Calculated properties

* tetragonal Y2Mn2O3Se2 (I4/mmm, No. 139): DFT-r2SCAN maximum atomic magnetic moment μ_max 3.79 Bohr magnetons, μ0M 0.00 T, FM stabilisation energy against the most favourable competing order -249 meV per magnetic atom
* orthorhombic Sr9La6Al6Tc4O35 (Immm, No. 71): DFT-r2SCAN enthalpy of formation -3.12 eV atom⁻¹
* orthorhombic WOI2 (Pmmn, No. 59): HSE06+D3 theoretical bandgap 0.61 eV
* orthorhombic Er2Al3N5 (Cmc21, No. 36), without spin polarization: DFT-r2SCAN density ρ 6.48 g/cm^3
* rhombohedral Ti2TaC2 (R-3m, No. 166): DFT-r2SCAN volume 12.3 Å3/atom
* Y3CuTe5 (Cmcm): DFT-r2SCAN volume 32.9 Å3/atom
* tetragonal TiVMnC(211) (I4mm, No. 107): DFT-r2SCAN surface energy σ 2.81 J m-2
* monoclinic MnBAs2O8 (C2, No. 5): DFT-HSE06 theoretical smallest valence-to-conduction band separation at the same k-point 4.47 eV, density ρ 3.63 g/cm^3, ΔE vs. competing phases 68 meV/atom
* tetragonal MgPNS2 (I-4, No. 82): r2SCAN+rVV10 enthalpy of formation -0.89 eV atom⁻¹
* tetragonal CuMg2AlTe4 (I-42m, No. 121): AFQMC on cohesion (with the RPA's size correction) auxiliary-field QMC cohesive energy E_coh 3.23 eV atom⁻¹, proportion of the cohesion energy arising from correlation effects 39 %
* orthorhombic SnNbO3F (Pna21, No. 33): G0W0 with the Bethe-Salpeter equation (from r2SCAN) lowest G₀W₀-BSE excitation energy at Q = 0 3.69 eV, theoretical Eb of the optical-gap exciton 0.58 eV
* ScIrH3 (P4/mbm): DFT-r2SCAN elastic shear modulus 17 GPa, tensile modulus 50 GPa
* rhombohedral NiAl2TiO6 (R3, No. 146): r2SCAN+U (remark: the magnetic order is undecided) maximum atomic magnetic moment μ_max 1.68 Bohr magnetons, μ0M 0.25 T, FM stabilisation energy against the most favourable competing order -0.1 meV per magnetic atom
* orthorhombic Tl2TeO6 (Pbcn, No. 60): r2SCAN+rVV10 density ρ 8.95 g/cm^3, ΔE vs. competing phases 37 meV/atom, cohesive energy 3.68 eV atom⁻¹
* SrAcFeTaO6 (P21): r2SCAN+U theoretical bandgap 2.52 eV
* monoclinic GaZrO4 (P21/c, No. 14): DFT-r2SCAN enthalpy of formation -2.62 eV atom⁻¹
* orthorhombic La3RuSn (Pnma, No. 62): DFT-r2SCAN volume 32.0 Å3/atom
* rhombohedral LiMn3AlO8 (R-3m, No. 166): DFT-r2SCAN K 130 GPa, elastic shear modulus 88 GPa, tensile modulus 215 GPa
* orthorhombic Ti4MnInGaAl(010) (Pmmm, No. 47): DFT-r2SCAN surface energy σ 1.70 J m-2
* La4Co3Ru (R-3m): DFT-r2SCAN net spin moment 0.00 μ_B/atom
* triclinic NbAsS5 (P-1, No. 2): r2SCAN+rVV10 density ρ 3.44 g/cm^3, ΔE vs. competing phases 36 meV/atom, cohesive energy 4.18 eV atom⁻¹
* monoclinic Nb2Rh2B3 (C2/m, No. 12): DFT-r2SCAN density ρ 8.86 g/cm^3, ΔE vs. competing phases 47 meV/atom, cohesive energy 6.69 eV atom⁻¹, DOS at EF 0.38 per eV per atom
* trigonal In2HfO5 (P-3m1, No. 164): DFT-r2SCAN density ρ 7.56 g/cm^3, ΔE vs. competing phases 245 meV/atom, cohesive energy 5.51 eV atom⁻¹
* triclinic SrSn2Se5 (P-1, No. 2): DFT-r2SCAN theoretical bandgap 0.58 eV